Task: estimate the r2SCAN+rVV10 result for KO$_3$ [No. 140].
Answer: ΔH$_f$ -0.72 eV per atom
Measurements on it find a formation enthalpy of -260.2 kJ/mol (298 K).

Q: What does r2SCAN meta-GGA give for InBS$_3$ [No. 167]?
A: The ΔH$_f$ is -0.55 eV per atom.

Task: estimate the r2SCAN+rVV10 result for Zr$_2$Mn$_4$BeN$_2$ [No. 40].
Answer: mass per unit volume 6.36 g cm⁻³, energy relative to competing phases 83 meV atom⁻¹, crystal binding energy relative to isolated atoms 5.22 eV per atom and density of states at the Fermi energy 0.31 per eV per atom

Task: estimate the r2SCAN meta-GGA result for Cu$_2$(OH)$_3$Cl [No. 12].
Answer: largest site-resolved magnetic moment 0.70 μB, net magnetization 0.00 T and ferromagnetic stabilization energy relative to the lowest competing magnetic order -22 meV per magnetic atom

Task: estimate the r2SCAN meta-GGA result for U$_3$AsP$_3$ [No. 9].
Answer: magnetic moment 0.86 μB per atom

Q: What does r2SCAN meta-GGA give for Eu$_2$BeSi$_3$ [No. 191]?
A: The magnetic moment is 2.37 μB per atom.

Q: What does r2SCAN meta-GGA give for CePt$_2$B$_2$C [No. 139]?
A: The mass per unit volume is 11.81 g cm⁻³, the energy relative to competing phases is 7 meV atom⁻¹, the crystal binding energy relative to isolated atoms is 6.61 eV per atom and the density of states at the Fermi energy is 0.44 per eV per atom.

Task: estimate the r2SCAN+U result for Li5Fe3Ga2O10 [Pm].
Answer: energy relative to competing phases 26 meV atom⁻¹

Q: What does r2SCAN meta-GGA give for CsBaRuO4 [P4/nmm]?
A: The mass per unit volume is 6.25 g cm⁻³, the energy relative to competing phases is 41 meV atom⁻¹ and the crystal binding energy relative to isolated atoms is 4.77 eV per atom.

Task: estimate the HSE06 hybrid DFT result for Na2CuN [Pbcm].
Answer: calculated band gap 1.65 eV

Q: What does r2SCAN meta-GGA give for Y$_3$Co$_8$ [No. 229]?
A: The ΔH$_f$ is -0.14 eV per atom.

Task: estimate the r2SCAN meta-GGA result for MnAgAu [No. 62].
Answer: magnetic moment 1.40 μB per atom

Task: estimate the r2SCAN meta-GGA result for NaMn$_4$As$_3$ [No. 123].
Answer: ΔH$_f$ -0.49 eV per atom

Q: What does r2SCAN+U give for Fe$_2$OF$_3$ [No. 38]?
A: The mass per unit volume is 4.40 g cm⁻³ and the energy relative to competing phases is 29 meV atom⁻¹.

Q: What does r2SCAN meta-GGA give for La3Mn4O12 [I4/mmm]?
A: The ΔH$_f$ is -2.75 eV per atom.

Task: estimate the HSEsol result for LiBaInP2 [I-4m2].
Answer: ΔH$_f$ -0.88 eV per atom